Relaxed structures from a DFT study of Cl at the (11-23)[1-100] symmetric tilt grain boundary in hcp Ru

They can include metastable forms and reference structures, such as a clean host or a free molecule. Learned potentials proposed many of the starting structures, and made any amorphous part.

A periodic cell (1 Cl and 155 Ru atoms), relaxed in r2SCAN with the first 21 atoms held:
156
Lattice="7.0255 -5.8839 0 7.0255 5.8839 0 0 0 26.038" pbc="T T T"
Ru 4.684 -3.165 0
Ru 9.367 -3.165 0
Ru 7.025 2.719 0
Ru 1.209 0.243 0.578
Ru 5.892 0.243 0.578
Ru 10.576 0.243 0.578
Ru 6.915 -2.147 1.208
Ru 4.573 3.737 1.208
Ru 9.257 3.737 1.208
Ru 6.079 -4.632 1.687
Ru 3.737 1.252 1.687
Ru 8.42 1.252 1.687
Ru 7.972 -4.632 24.351
Ru 5.631 1.252 24.351
Ru 10.314 1.252 24.351
Ru 7.135 -2.147 24.83
Ru 4.794 3.737 24.83
Ru 9.478 3.737 24.83
Ru 3.475 0.243 25.46
Ru 8.159 0.243 25.46
Ru 12.842 0.243 25.46
Ru 4.519 -1.293 2.032
Ru 9.203 -1.295 2.034
Ru 6.861 4.589 2.029
Ru 8.402 -3.76 2.557
Ru 6.061 2.124 2.558
Ru 10.744 2.123 2.558
Ru 2.173 -0.335 3.078
Ru 6.855 -0.337 3.078
Ru 11.539 -0.337 3.078
Ru 6.068 -2.794 3.595
Ru 3.728 3.095 3.592
Ru 8.409 3.093 3.591
Ru 6.867 -5.281 4.075
Ru 4.527 0.6 4.076
Ru 9.209 0.601 4.075
Ru 3.733 -1.883 4.538
Ru 8.416 -1.882 4.538
Ru 6.077 4.004 4.534
Ru 2.174 1.535 5.027
Ru 6.858 1.534 5.028
Ru 11.54 1.537 5.027
Ru 1.397 -0.93 5.524
Ru 6.082 -0.935 5.525
Ru 10.768 -0.935 5.522
Ru 6.864 -3.414 6.016
Ru 4.526 2.465 6.016
Ru 9.211 2.47 6.014
Ru 3.735 -0.011 6.506
Ru 8.422 -0.009 6.508
Ru 13.102 -0.015 6.508
Ru 4.523 -2.492 6.994
Ru 9.212 -2.49 6.991
Ru 6.87 3.392 6.992
Ru 1.403 0.915 7.475
Ru 6.087 0.917 7.482
Ru 10.769 0.908 7.478
Ru 2.176 -1.559 7.982
Ru 6.868 -1.551 7.968
Ru 11.545 -1.557 7.975
Ru 6.08 -4.007 8.486
Ru 3.746 1.849 8.469
Ru 8.427 1.856 8.466
Ru 4.549 -0.629 8.931
Ru 9.221 -0.629 8.946
Ru 6.878 5.268 8.935
Ru 3.731 -3.108 9.422
Ru 8.42 -3.121 9.419
Ru 6.091 2.773 9.419
Ru 2.177 0.32 9.904
Ru 6.897 0.332 9.916
Ru 11.543 0.311 9.914
Ru 6.103 -2.18 10.426
Ru 10.756 -2.158 10.46
Ru 8.414 3.746 10.478
Ru 4.585 1.318 10.928
Ru 6.882 -4.621 10.981
Ru 9.201 1.251 11.002
Ru 3.7 -1.294 11.295
Ru 8.442 -1.308 11.347
Ru 6.052 4.637 11.331
Ru 4.603 -3.759 11.799
Ru 9.296 -3.782 11.811
Ru 6.967 2.165 11.803
Ru 1.233 -0.304 12.36
Ru 10.626 -0.27 12.4
Cl 5.314 -0.283 12.576
Ru 4.678 3.152 13.021
Ru 7.112 -2.833 13.093
Ru 9.383 3.087 13.052
Ru 8.052 -0.291 13.548
Ru 12.86 -0.236 13.614
Ru 3.274 -0.296 13.792
Ru 4.783 -3.73 14.214
Ru 9.445 -3.714 14.245
Ru 7.108 2.197 14.228
Ru 5.646 -1.247 14.687
Ru 10.254 -1.231 14.685
Ru 7.985 4.657 14.705
Ru 9.494 1.272 15.041
Ru 7.176 -4.585 15.108
Ru 4.819 1.32 15.131
Ru 3.274 -2.159 15.592
Ru 7.958 -2.109 15.577
Ru 5.601 3.765 15.574
Ru 11.849 0.334 16.097
Ru 7.18 0.363 16.091
Ru 2.476 0.347 16.156
Ru 5.62 -3.071 16.615
Ru 10.307 -3.07 16.626
Ru 7.976 2.803 16.614
Ru 4.84 -0.602 17.097
Ru 9.508 -0.596 17.1
Ru 7.165 5.283 17.101
Ru 7.955 -3.993 17.587
Ru 5.622 1.883 17.568
Ru 10.304 1.876 17.569
Ru 2.506 -1.539 18.069
Ru 7.183 -1.527 18.061
Ru 11.866 -1.534 18.062
Ru 7.96 0.936 18.548
Ru 12.644 0.932 18.55
Ru 3.283 0.932 18.563
Ru 4.838 -2.475 19.044
Ru 9.524 -2.471 19.049
Ru 7.181 3.413 19.042
Ru 0.948 0.01 19.536
Ru 5.629 0.01 19.535
Ru 10.313 0.009 19.536
Ru 7.18 -3.398 20.026
Ru 4.843 2.487 20.028
Ru 9.524 2.482 20.023
Ru 3.284 -0.921 20.514
Ru 7.967 -0.92 20.515
Ru 12.652 -0.92 20.513
Ru 2.511 1.55 21.013
Ru 7.195 1.548 21.009
Ru 11.879 1.549 21.009
Ru 5.633 -1.867 21.5
Ru 10.318 -1.867 21.503
Ru 7.975 4.014 21.499
Ru 7.184 -5.27 21.963
Ru 4.842 0.613 21.963
Ru 9.525 0.611 21.963
Ru 7.983 -2.78 22.445
Ru 5.642 3.104 22.446
Ru 10.325 3.102 22.445
Ru 2.513 -0.33 22.96
Ru 7.197 -0.328 22.962
Ru 11.881 -0.329 22.961
Ru 5.648 -3.755 23.48
Ru 3.305 2.13 23.484
Ru 7.989 2.13 23.482
Ru 4.849 -1.29 24.01
Ru 9.533 -1.289 24.009
Ru 7.191 4.594 24.009

A periodic cell (1 Cl and 155 Ru atoms), relaxed in r2SCAN with the first 21 atoms held:
156
Lattice="7.0255 -5.8839 0 7.0255 5.8839 0 0 0 26.038" pbc="T T T"
Ru 4.684 -3.165 0
Ru 9.367 -3.165 0
Ru 7.025 2.719 0
Ru 1.209 0.243 0.578
Ru 5.892 0.243 0.578
Ru 10.576 0.243 0.578
Ru 6.915 -2.147 1.208
Ru 4.573 3.737 1.208
Ru 9.257 3.737 1.208
Ru 6.079 -4.632 1.687
Ru 3.737 1.252 1.687
Ru 8.42 1.252 1.687
Ru 7.972 -4.632 24.351
Ru 5.631 1.252 24.351
Ru 10.314 1.252 24.351
Ru 7.135 -2.147 24.83
Ru 4.794 3.737 24.83
Ru 9.478 3.737 24.83
Ru 3.475 0.243 25.46
Ru 8.159 0.243 25.46
Ru 12.842 0.243 25.46
Ru 4.516 -1.289 2.031
Ru 9.198 -1.287 2.032
Ru 6.857 4.597 2.029
Ru 8.4 -3.752 2.555
Ru 6.058 2.132 2.555
Ru 10.741 2.131 2.556
Ru 2.162 -0.327 3.08
Ru 6.847 -0.325 3.076
Ru 11.529 -0.323 3.076
Ru 6.058 -2.779 3.591
Ru 3.717 3.107 3.593
Ru 8.4 3.11 3.592
Ru 6.857 -5.267 4.076
Ru 4.515 0.617 4.078
Ru 9.198 0.619 4.074
Ru 3.722 -1.86 4.535
Ru 8.404 -1.865 4.536
Ru 6.062 4.021 4.533
Ru 2.158 1.557 5.026
Ru 6.842 1.56 5.025
Ru 11.523 1.557 5.027
Ru 1.385 -0.911 5.527
Ru 6.065 -0.914 5.526
Ru 10.748 -0.917 5.529
Ru 6.844 -3.389 6.016
Ru 4.508 2.496 6.014
Ru 9.193 2.49 6.016
Ru 3.717 0.019 6.504
Ru 8.398 0.015 6.502
Ru 13.08 0.016 6.501
Ru 4.505 -2.467 6.991
Ru 9.184 -2.457 6.991
Ru 6.846 3.422 6.983
Ru 6.059 0.939 7.482
Ru 10.752 0.949 7.487
Ru 1.373 0.953 7.477
Ru 2.153 -1.497 7.997
Ru 6.837 -1.527 7.977
Ru 11.519 -1.524 7.975
Ru 6.058 -3.996 8.478
Ru 3.696 1.895 8.457
Ru 8.4 1.895 8.455
Ru 4.507 -0.582 8.945
Ru 9.19 -0.592 8.928
Ru 6.851 5.305 8.938
Ru 3.711 -3.066 9.412
Ru 8.366 -3.048 9.431
Ru 6.066 2.821 9.391
Ru 2.151 0.336 9.916
Ru 6.832 0.352 9.935
Ru 11.544 0.353 9.957
Ru 10.696 -2.053 10.438
Ru 8.397 3.775 10.448
Ru 6.05 -2.134 10.489
Ru 4.562 1.283 10.87
Ru 9.209 1.327 10.944
Ru 6.789 -4.627 10.973
Ru 8.323 -1.159 11.291
Ru 6.082 4.619 11.337
Ru 3.688 -1.211 11.352
Ru 4.53 -3.699 11.817
Ru 6.939 2.155 11.799
Cl 2.878 2.311 12.037
Ru 1.218 -0.277 12.387
Ru 5.879 -0.233 12.433
Ru 10.559 -0.195 12.448
Ru 7.081 -2.758 13.048
Ru 9.313 3.095 12.994
Ru 4.85 3.198 13.153
Ru 8.141 -0.298 13.639
Ru 12.856 -0.247 13.601
Ru 3.43 -0.407 13.727
Ru 4.819 -3.767 14.23
Ru 9.494 -3.812 14.233
Ru 7.143 2.118 14.247
Ru 5.675 -1.295 14.694
Ru 10.319 -1.263 14.718
Ru 7.993 4.627 14.711
Ru 7.195 -4.612 15.075
Ru 4.88 1.212 15.069
Ru 9.553 1.246 15.061
Ru 3.312 -2.172 15.6
Ru 8.013 -2.157 15.584
Ru 5.66 3.717 15.609
Ru 2.52 0.291 16.128
Ru 7.207 0.301 16.115
Ru 11.889 0.305 16.113
Ru 5.655 -3.123 16.633
Ru 3.306 2.747 16.598
Ru 8.003 2.763 16.616
Ru 4.862 -0.638 17.101
Ru 9.545 -0.633 17.105
Ru 7.199 5.251 17.107
Ru 7.989 -4.029 17.58
Ru 5.645 1.848 17.566
Ru 10.334 1.842 17.58
Ru 2.527 -1.572 18.069
Ru 7.212 -1.569 18.06
Ru 11.89 -1.57 18.07
Ru 3.305 0.902 18.557
Ru 7.986 0.904 18.555
Ru 12.671 0.9 18.556
Ru 9.547 -2.504 19.04
Ru 7.201 3.385 19.042
Ru 4.86 -2.502 19.051
Ru 0.967 -0.018 19.536
Ru 5.651 -0.02 19.536
Ru 10.331 -0.019 19.54
Ru 7.2 -3.423 20.027
Ru 4.86 2.461 20.024
Ru 9.542 2.46 20.028
Ru 3.302 -0.942 20.515
Ru 7.985 -0.942 20.516
Ru 12.67 -0.943 20.515
Ru 2.526 1.529 21.009
Ru 7.208 1.528 21.008
Ru 11.892 1.528 21.009
Ru 5.646 -1.888 21.502
Ru 10.329 -1.886 21.5
Ru 7.987 3.996 21.5
Ru 7.195 -5.286 21.964
Ru 4.852 0.598 21.966
Ru 9.536 0.596 21.966
Ru 7.993 -2.794 22.447
Ru 5.65 3.089 22.446
Ru 10.335 3.089 22.448
Ru 2.519 -0.34 22.959
Ru 7.203 -0.34 22.961
Ru 11.886 -0.339 22.959
Ru 5.653 -3.763 23.482
Ru 3.311 2.12 23.483
Ru 7.994 2.121 23.482
Ru 4.852 -1.296 24.009
Ru 9.536 -1.296 24.009
Ru 7.194 4.588 24.009

A periodic cell (1 Cl and 155 Ru atoms), relaxed in r2SCAN with the first 21 atoms held:
156
Lattice="7.0255 -5.8839 0 7.0255 5.8839 0 0 0 26.038" pbc="T T T"
Ru 4.684 -3.165 0
Ru 9.367 -3.165 0
Ru 7.025 2.719 0
Ru 1.209 0.243 0.578
Ru 5.892 0.243 0.578
Ru 10.576 0.243 0.578
Ru 6.915 -2.147 1.208
Ru 4.573 3.737 1.208
Ru 9.257 3.737 1.208
Ru 6.079 -4.632 1.687
Ru 3.737 1.252 1.687
Ru 8.42 1.252 1.687
Ru 7.972 -4.632 24.351
Ru 5.631 1.252 24.351
Ru 10.314 1.252 24.351
Ru 7.135 -2.147 24.83
Ru 4.794 3.737 24.83
Ru 9.478 3.737 24.83
Ru 3.475 0.243 25.46
Ru 8.159 0.243 25.46
Ru 12.842 0.243 25.46
Ru 4.51 -1.285 2.028
Ru 9.194 -1.285 2.031
Ru 6.852 4.598 2.028
Ru 8.396 -3.748 2.556
Ru 6.053 2.135 2.557
Ru 10.737 2.134 2.558
Ru 2.153 -0.319 3.076
Ru 6.837 -0.321 3.078
Ru 11.521 -0.322 3.077
Ru 6.047 -2.772 3.592
Ru 10.73 -2.775 3.591
Ru 8.388 3.112 3.591
Ru 6.842 -5.26 4.079
Ru 4.501 0.624 4.077
Ru 9.183 0.625 4.078
Ru 3.706 -1.856 4.534
Ru 8.39 -1.857 4.539
Ru 6.048 4.028 4.532
Ru 2.139 1.563 5.029
Ru 6.823 1.565 5.029
Ru 11.506 1.564 5.028
Ru 1.363 -0.902 5.523
Ru 6.048 -0.905 5.526
Ru 10.73 -0.91 5.526
Ru 6.825 -3.379 6.015
Ru 4.486 2.504 6.012
Ru 9.167 2.503 6.012
Ru 3.692 0.028 6.504
Ru 8.372 0.021 6.511
Ru 13.06 0.025 6.504
Ru 4.476 -2.45 6.989
Ru 9.158 -2.447 7
Ru 6.821 3.424 6.985
Ru 1.352 0.966 7.485
Ru 6.034 0.955 7.486
Ru 10.717 0.957 7.477
Ru 2.118 -1.504 7.969
Ru 6.806 -1.508 7.991
Ru 11.487 -1.507 7.977
Ru 6.027 -3.971 8.458
Ru 3.679 1.906 8.461
Ru 8.362 1.903 8.467
Ru 4.475 -0.577 8.943
Ru 9.15 -0.577 8.941
Ru 6.816 5.325 8.939
Ru 3.658 -3.046 9.389
Ru 8.362 -3.046 9.445
Ru 6.015 2.839 9.4
Ru 2.127 0.374 9.938
Ru 11.488 0.358 9.927
Ru 6.777 0.373 9.956
Ru 8.375 3.791 10.432
Ru 5.995 -2.072 10.469
Ru 10.681 -2.083 10.461
Ru 6.807 -4.625 10.904
Ru 4.443 1.38 10.922
Ru 9.161 1.311 10.961
Ru 3.668 -1.175 11.349
Ru 8.341 -1.174 11.345
Ru 6.008 4.672 11.348
Ru 6.895 2.247 11.797
Ru 11.412 2.168 11.759
Ru 9.246 -3.717 11.881
Ru 1.2 -0.27 12.426
Ru 10.59 -0.244 12.425
Ru 5.841 -0.018 12.497
Cl 6.658 -3.04 12.712
Ru 9.276 3.131 12.945
Ru 4.681 3.1 13.015
Ru 3.465 -0.353 13.681
Ru 12.845 -0.387 13.705
Ru 8.146 -0.27 13.655
Ru 4.875 -3.827 14.199
Ru 7.175 2.1 14.24
Ru 2.526 2.073 14.255
Ru 5.74 -1.263 14.703
Ru 10.352 -1.292 14.7
Ru 8.04 4.59 14.716
Ru 9.585 1.26 15.043
Ru 7.258 -4.703 15.126
Ru 4.884 1.217 15.058
Ru 3.365 -2.179 15.574
Ru 8.048 -2.152 15.616
Ru 5.671 3.695 15.59
Ru 2.554 0.271 16.134
Ru 7.254 0.289 16.12
Ru 11.912 0.282 16.12
Ru 5.699 -3.142 16.607
Ru 3.348 2.753 16.633
Ru 8.032 2.751 16.619
Ru 4.901 -0.654 17.078
Ru 9.574 -0.639 17.103
Ru 7.221 5.254 17.1
Ru 8.023 -4.045 17.586
Ru 5.68 1.828 17.57
Ru 10.358 1.833 17.557
Ru 2.56 -1.577 18.06
Ru 7.237 -1.577 18.068
Ru 11.925 -1.58 18.069
Ru 3.334 0.894 18.564
Ru 8.015 0.892 18.558
Ru 12.691 0.898 18.556
Ru 4.883 -2.511 19.036
Ru 9.57 -2.509 19.045
Ru 7.227 3.367 19.043
Ru 0.987 -0.029 19.536
Ru 5.672 -0.033 19.529
Ru 10.357 -0.025 19.537
Ru 7.221 -3.429 20.027
Ru 4.881 2.455 20.027
Ru 9.562 2.457 20.024
Ru 3.319 -0.952 20.512
Ru 8.004 -0.95 20.518
Ru 12.689 -0.949 20.517
Ru 2.541 1.523 21.009
Ru 7.223 1.524 21.011
Ru 11.908 1.523 21.006
Ru 5.66 -1.892 21.497
Ru 10.344 -1.89 21.503
Ru 8.003 3.992 21.503
Ru 7.207 -5.296 21.961
Ru 4.866 0.593 21.963
Ru 9.548 0.593 21.964
Ru 8.003 -2.796 22.448
Ru 5.661 3.086 22.448
Ru 10.347 3.087 22.448
Ru 2.528 -0.343 22.959
Ru 7.212 -0.341 22.96
Ru 11.894 -0.341 22.96
Ru 5.658 -3.765 23.481
Ru 3.317 2.116 23.479
Ru 8 2.117 23.481
Ru 4.855 -1.297 24.007
Ru 9.54 -1.297 24.01
Ru 7.197 4.586 24.009

A periodic cell (1 Cl and 156 Ru atoms), relaxed in r2SCAN with the first 21 atoms held:
157
Lattice="7.0255 -5.8839 0 7.0255 5.8839 0 0 0 26.038" pbc="T T T"
Ru 4.684 -3.165 0
Ru 9.367 -3.165 0
Ru 7.025 2.719 0
Ru 1.209 0.243 0.578
Ru 5.892 0.243 0.578
Ru 10.576 0.243 0.578
Ru 6.915 -2.147 1.208
Ru 4.573 3.737 1.208
Ru 9.257 3.737 1.208
Ru 6.079 -4.632 1.687
Ru 3.737 1.252 1.687
Ru 8.42 1.252 1.687
Ru 7.972 -4.632 24.351
Ru 5.631 1.252 24.351
Ru 10.314 1.252 24.351
Ru 7.135 -2.147 24.83
Ru 4.794 3.737 24.83
Ru 9.478 3.737 24.83
Ru 3.475 0.243 25.46
Ru 8.159 0.243 25.46
Ru 12.842 0.243 25.46
Ru 4.516 -1.285 2.014
Ru 9.199 -1.285 2.014
Ru 6.859 4.596 2.012
Ru 8.406 -3.749 2.542
Ru 6.064 2.134 2.543
Ru 10.748 2.134 2.543
Ru 2.171 -0.324 3.064
Ru 6.855 -0.323 3.062
Ru 11.538 -0.323 3.062
Ru 6.069 -2.775 3.576
Ru 3.727 3.109 3.575
Ru 8.409 3.108 3.576
Ru 6.87 -5.264 4.057
Ru 4.529 0.618 4.06
Ru 9.212 0.621 4.058
Ru 3.736 -1.86 4.512
Ru 8.423 -1.857 4.51
Ru 6.079 4.024 4.509
Ru 2.175 1.559 5.002
Ru 6.856 1.56 5.005
Ru 11.541 1.565 5.004
Ru 1.403 -0.905 5.498
Ru 6.086 -0.909 5.498
Ru 10.771 -0.903 5.497
Ru 6.872 -3.385 5.979
Ru 4.535 2.494 5.981
Ru 9.216 2.5 5.988
Ru 3.742 0.023 6.478
Ru 8.422 0.027 6.47
Ru 13.105 0.012 6.47
Ru 9.209 -2.451 6.953
Ru 4.522 -2.447 6.957
Ru 6.879 3.418 6.95
Ru 1.409 0.95 7.442
Ru 10.777 0.954 7.449
Ru 6.099 0.945 7.473
Ru 2.185 -1.518 7.939
Ru 6.871 -1.511 7.927
Ru 11.554 -1.514 7.931
Ru 6.089 -3.969 8.399
Ru 3.746 1.908 8.387
Ru 8.428 1.889 8.439
Ru 4.538 -0.571 8.921
Ru 9.228 -0.576 8.887
Ru 6.876 5.298 8.888
Ru 8.442 -3.066 9.375
Ru 3.734 -3.049 9.401
Ru 6.102 2.833 9.365
Ru 2.22 0.369 9.887
Ru 6.865 0.38 9.939
Ru 11.567 0.37 9.886
Ru 6.055 -2.131 10.345
Ru 10.786 -2.1 10.398
Ru 8.478 3.806 10.404
Ru 6.886 -4.634 10.763
Ru 4.539 1.363 10.822
Ru 9.236 1.317 10.936
Ru 8.555 -1.217 11.226
Ru 6.06 4.68 11.32
Ru 3.729 -1.172 11.354
Ru 4.55 -3.727 11.785
Ru 9.345 -3.706 11.799
Ru 6.999 2.298 11.765
Ru 1.257 -0.287 12.345
Ru 10.645 -0.258 12.373
Cl 6.709 -1.682 12.561
Ru 5.604 0.436 12.853
Ru 4.715 3.013 13.007
Ru 9.338 3.102 13.014
Ru 7.074 -3.891 13.123
Ru 8.178 -0.027 13.506
Ru 12.816 -0.342 13.703
Ru 3.319 -0.367 13.777
Ru 4.706 -3.803 14.256
Ru 9.474 -3.754 14.251
Ru 7.109 2.178 14.26
Ru 10.299 -1.289 14.662
Ru 5.559 -1.306 14.788
Ru 7.962 4.617 14.753
Ru 9.514 1.253 15.145
Ru 4.796 1.198 15.18
Ru 7.134 -4.716 15.35
Ru 3.266 -2.183 15.632
Ru 7.948 -2.195 15.601
Ru 5.59 3.703 15.632
Ru 7.177 0.293 16.12
Ru 2.468 0.301 16.184
Ru 11.814 0.27 16.161
Ru 5.595 -3.137 16.671
Ru 10.293 -3.114 16.654
Ru 7.957 2.752 16.658
Ru 4.831 -0.647 17.139
Ru 9.486 -0.647 17.108
Ru 7.165 5.209 17.176
Ru 5.614 1.832 17.616
Ru 10.287 1.834 17.632
Ru 7.964 -4.03 17.657
Ru 2.493 -1.57 18.106
Ru 7.172 -1.571 18.089
Ru 11.855 -1.58 18.102
Ru 3.277 0.905 18.595
Ru 7.952 0.89 18.575
Ru 12.635 0.892 18.601
Ru 4.828 -2.517 19.083
Ru 9.522 -2.491 19.085
Ru 7.175 3.367 19.091
Ru 0.944 -0.029 19.579
Ru 5.624 -0.032 19.56
Ru 10.304 -0.026 19.557
Ru 7.173 -3.43 20.059
Ru 4.835 2.455 20.056
Ru 9.513 2.452 20.056
Ru 3.28 -0.945 20.54
Ru 7.96 -0.949 20.537
Ru 12.647 -0.947 20.541
Ru 2.508 1.53 21.036
Ru 7.191 1.524 21.034
Ru 11.872 1.521 21.034
Ru 5.628 -1.888 21.527
Ru 10.314 -1.89 21.526
Ru 7.972 3.992 21.529
Ru 7.177 -5.293 21.984
Ru 4.838 0.59 21.981
Ru 9.519 0.588 21.981
Ru 7.981 -2.796 22.462
Ru 5.639 3.086 22.463
Ru 10.322 3.086 22.462
Ru 2.511 -0.34 22.975
Ru 7.195 -0.341 22.974
Ru 11.879 -0.342 22.976
Ru 5.646 -3.763 23.496
Ru 3.306 2.119 23.497
Ru 7.989 2.118 23.496
Ru 4.85 -1.296 24.023
Ru 9.534 -1.296 24.024
Ru 7.192 4.587 24.026

A periodic cell (1 Cl and 155 Ru atoms), relaxed in r2SCAN with the first 21 atoms held:
156
Lattice="7.0255 -5.8839 0 7.0255 5.8839 0 0 0 26.038" pbc="T T T"
Ru 4.684 -3.165 0
Ru 9.367 -3.165 0
Ru 7.025 2.719 0
Ru 1.209 0.243 0.578
Ru 5.892 0.243 0.578
Ru 10.576 0.243 0.578
Ru 6.915 -2.147 1.208
Ru 4.573 3.737 1.208
Ru 9.257 3.737 1.208
Ru 6.079 -4.632 1.687
Ru 3.737 1.252 1.687
Ru 8.42 1.252 1.687
Ru 7.972 -4.632 24.351
Ru 5.631 1.252 24.351
Ru 10.314 1.252 24.351
Ru 7.135 -2.147 24.83
Ru 4.794 3.737 24.83
Ru 9.478 3.737 24.83
Ru 3.475 0.243 25.46
Ru 8.159 0.243 25.46
Ru 12.842 0.243 25.46
Ru 4.517 -1.291 2.029
Ru 9.201 -1.291 2.031
Ru 6.862 4.588 2.034
Ru 8.401 -3.757 2.558
Ru 6.061 2.128 2.556
Ru 10.744 2.127 2.553
Ru 2.169 -0.33 3.077
Ru 6.851 -0.328 3.076
Ru 11.535 -0.333 3.077
Ru 6.064 -2.785 3.59
Ru 3.721 3.097 3.591
Ru 8.405 3.1 3.589
Ru 6.864 -5.276 4.074
Ru 4.524 0.612 4.074
Ru 9.204 0.612 4.073
Ru 3.728 -1.874 4.535
Ru 8.413 -1.878 4.542
Ru 6.072 4.013 4.533
Ru 2.168 1.539 5.031
Ru 6.85 1.537 5.032
Ru 11.534 1.543 5.025
Ru 1.394 -0.927 5.523
Ru 6.076 -0.928 5.529
Ru 10.757 -0.927 5.516
Ru 6.859 -3.403 6.014
Ru 4.518 2.478 6.006
Ru 9.199 2.481 6.01
Ru 3.728 -0.006 6.507
Ru 8.41 0 6.505
Ru 13.098 0.002 6.499
Ru 4.514 -2.473 6.985
Ru 9.203 -2.486 7.002
Ru 6.863 3.414 7.001
Ru 1.388 0.92 7.493
Ru 6.079 0.928 7.482
Ru 10.759 0.93 7.466
Ru 2.168 -1.549 7.98
Ru 6.852 -1.55 7.983
Ru 11.539 -1.538 7.968
Ru 6.08 -3.996 8.444
Ru 3.738 1.869 8.456
Ru 8.421 1.869 8.478
Ru 9.225 -0.598 8.922
Ru 6.86 5.27 8.939
Ru 4.511 -0.604 8.951
Ru 3.734 -3.107 9.413
Ru 8.417 -3.103 9.373
Ru 6.073 2.787 9.412
Ru 2.201 0.308 9.924
Ru 6.859 0.34 9.929
Ru 11.532 0.309 9.896
Ru 6.046 -2.082 10.419
Ru 10.764 -2.127 10.424
Ru 8.404 3.764 10.457
Ru 4.538 1.299 10.948
Ru 9.216 1.282 10.99
Ru 3.751 -1.259 11.349
Ru 8.435 -1.255 11.301
Ru 6.093 4.574 11.374
Cl 6.917 -4.185 11.618
Ru 4.554 -3.764 11.796
Ru 9.361 -3.705 11.822
Ru 6.929 2.147 11.81
Ru 10.62 -0.296 12.384
Ru 1.065 -0.167 12.412
Ru 5.87 -0.178 12.5
Ru 4.638 3.079 12.985
Ru 9.392 3.128 13.031
Ru 7.104 -2.543 13.201
Ru 8.222 -0.148 13.52
Ru 3.393 -0.288 13.612
Ru 12.766 -0.373 13.717
Ru 4.789 -3.762 14.227
Ru 7.142 2.154 14.236
Ru 9.464 -3.747 14.259
Ru 5.574 -1.235 14.739
Ru 10.309 -1.243 14.702
Ru 7.996 4.643 14.696
Ru 4.832 1.259 15.047
Ru 7.174 -4.611 15.052
Ru 9.528 1.309 15.093
Ru 3.302 -2.133 15.586
Ru 7.986 -2.13 15.628
Ru 5.63 3.728 15.596
Ru 2.509 0.324 16.119
Ru 7.195 0.333 16.092
Ru 11.869 0.318 16.125
Ru 5.635 -3.101 16.623
Ru 10.327 -3.099 16.611
Ru 7.978 2.787 16.63
Ru 4.836 -0.611 17.12
Ru 9.528 -0.608 17.106
Ru 7.183 5.267 17.098
Ru 7.969 -4.011 17.556
Ru 5.635 1.861 17.572
Ru 10.319 1.876 17.585
Ru 2.512 -1.545 18.067
Ru 7.19 -1.549 18.069
Ru 11.882 -1.549 18.067
Ru 3.286 0.925 18.558
Ru 7.973 0.92 18.55
Ru 12.658 0.922 18.56
Ru 4.85 -2.482 19.049
Ru 9.531 -2.482 19.041
Ru 7.187 3.399 19.049
Ru 0.955 -0.006 19.536
Ru 5.638 0.002 19.543
Ru 10.323 -0.003 19.536
Ru 7.193 -3.408 20.023
Ru 4.847 2.476 20.026
Ru 9.531 2.476 20.028
Ru 3.29 -0.927 20.518
Ru 7.976 -0.929 20.516
Ru 12.659 -0.928 20.514
Ru 2.516 1.542 21.01
Ru 7.202 1.54 21.009
Ru 11.885 1.541 21.013
Ru 5.639 -1.874 21.504
Ru 10.322 -1.876 21.501
Ru 7.98 4.009 21.502
Ru 7.187 -5.276 21.964
Ru 4.845 0.606 21.966
Ru 9.53 0.607 21.963
Ru 7.986 -2.786 22.445
Ru 5.646 3.097 22.447
Ru 10.329 3.097 22.447
Ru 2.516 -0.333 22.962
Ru 7.2 -0.332 22.962
Ru 11.883 -0.333 22.959
Ru 5.65 -3.757 23.484
Ru 3.308 2.127 23.484
Ru 7.992 2.127 23.482
Ru 4.851 -1.292 24.009
Ru 9.534 -1.293 24.01
Ru 7.192 4.591 24.01
